According to r2SCAN+D3(BJ)-ATM, an As-on-O substitution in ScAl2CNO in R-3m, No. 166 (1-in-8 replacement) has a ΔE_sub of 8.43 eV.

At the DFT-PBEsol level, a neutral Zr antisite on the Pd site (site 2 of 3) in Zr3Pd5 in P4/mmm, No. 123 (32-atom supercell, Zr-rich conditions) shows an energy of formation of 0.99 eV.

According to DFT (LDA), the (0001) surface of Pt8Ag in P-31m (20.4 Å film) has an electronic density of states near the Fermi level (within about 0.2 eV) of 1.607 states/eV per atom.

In the lab, bulk Ag (phase not stated) shows a band gap of 0 eV (a metal, no gap). According to DFT-PBEsol, the (10-11) surface of hcp Ag in P63/mmc (10.9 Å film) has a theoretical band gap of 0.00 eV.